HfCuSi2 (100) (P4/nmm, tetragonal) (5.5-Å-thick slab) was studied in HSE, where its electron work function equals 4.38 eV.
The (010) surface of Y3Ru2Ge4 (C2/m) (4.3 Å film) was studied in HSE, where its electron work function equals 3.99 eV.
Within vdW-DF3-opt1, CaCuBi (10-10) (P-62m, hexagonal) (18.6-Å-thick slab) (remark: doubtful) is found to have an electron work function of 2.70 eV.
Within r²SCAN+rVV10, a sheet of Cr3CoTe8 (C2/m, monoclinic) (thickness 1 layer) is found to have an electron work function of 5.43 eV.
SmAgPb (10-10) (P63mc, hexagonal) (4.2-Å-thick slab) was studied in PBEsol+SOC, where its electron work function equals 3.93 eV.
Within GGA-PBEsol, the (11-20) surface of RhCo3Ni2 (P3m1) (7.6 Å film) is found to have an electron work function of 4.55 eV.
The (110) surface of AgCu9 (P4/mmm) (3.7 Å film) was studied in r²SCAN, where its electron work function equals 4.63 eV.
Within r²SCAN, a (110) film of CuAu5Sn4 (approx. thickness 12 Å, In instead of the outermost Sn) is found to have an electron work function of 4.39 eV.
BaAu3Ge (100) (I4mm, tetragonal) (4.7-Å-thick slab) was studied in HSE, where its electron work function equals 3.34 eV.
YPt3As (100) (I4mm, tetragonal) (10.0-Å-thick slab) was studied in MS-B86bl, where its electron work function equals 3.87 eV.
The (001) surface of europium orthochromite (EuCrO3) (8.0-Å-thick slab) was studied in GGA-PBEsol (remark: not the ground state; doubtful: a label or description may not fit the structure that was computed), where its electron work function equals 4.27 eV.
Within GGA-PBEsol, the (100) surface of Ti8ZnSb2 (C2/m) (13.5 Å film) is found to have an electron work function of 4.14 eV.
Within HSE, the (101) surface of SrNi4Ga2 (I4/mcm) (7.9 Å film) is found to have an electron work function of 3.29 eV.
Ca5LaN4 (010) (C2/m, monoclinic) (5.4-Å-thick slab) was studied in WC, where its electron work function equals 1.10 eV.
The (110) surface of Sc5Co4Ga (P4/mmm) (8.8 Å film) was studied in HSE (remark: doubtful), where its electron work function equals 3.91 eV.
A (001) film of Hf2Pd2Au (~10 Å thick, indexed on the ordered crystal's axes, outermost Au replaced by Ni) was studied in r²SCAN, where its electron work function equals 4.17 eV.
BaPdAg2 (10-10) (R-3m, rhombohedral) (8.0-Å-thick slab) was studied in DFT-LDA (remark: doubtful: the cells may differ in a second way, such as a distortion that only some of them made, so their differences needn't come from the stated change), where its electron work function equals 3.57 eV.
Sc4Pd2CuIn (10-10) (R-3m, rhombohedral) (6.8-Å-thick slab) was studied in HSE, where its electron work function equals 3.44 eV.
Rb2ZnGe (010) (Cmcm, orthorhombic) (15.7-Å-thick slab) was studied in r²SCAN, where its electron work function equals 2.41 eV.
The (110) surface of Ti5RhPd4 (P4/mmm) (8.0 Å film) was studied in HSE, where its electron work function equals 4.06 eV.
Within GGA-PBEsol, the (010) surface of Nb4W3 (Cm) (4.8 Å film) is found to have an electron work function of 3.72 eV.
Rh5CuAl6 (001) (Immm, orthorhombic) (12.8-Å-thick slab) was studied in GGA-PBEsol, where its electron work function equals 4.81 eV.
YFe4Ge2 (100) (P42/mnm, tetragonal) (10.7-Å-thick slab) was studied in HSE (remark: doubtful), where its electron work function equals 4.50 eV.
Within r²SCAN-L, SrCa3Zn2 (101) (P4/mmm, tetragonal) (14.3-Å-thick slab) is found to have an electron work function of 2.99 eV.